Computed values

## Ag in P4132
r2SCAN+rVV10 results
net magnetization: 0.00 μB/atom

## Mn<sub>2</sub>P in Pnma, (210) facet
RPBE results
energy of nitrogen adsorption with the revised Perdew–Burke–Ernzerhof (RPBE) functional: -1.00 eV